DFT-r2SCAN predicts that a Ga atom (bonded to 4 O; 3.29 Å from the defect) at an O vacancy (charge 0; the missing O was bonded to 1 In, 1 Ga and 1 Zn; nearest metals Ga at 1.5 Å, Zn at 1.7 Å, In at 2.1 Å, Ga at 2.8 Å and Ga at 3.3 Å) in amorphous InGaZnO4 of low density (5.53 g/cm³) (remark: not checked against measurements; a learned potential made the glass; with the core hole its sign may differ) has a Ga 1s binding energy shift in the initial-state approximation, relative to the Ga mean in the pristine film of -0.08 eV and an initial-state Ga 1s core-level shift (CLS) from the same atom's binding energy in the pristine structure of -0.06 eV.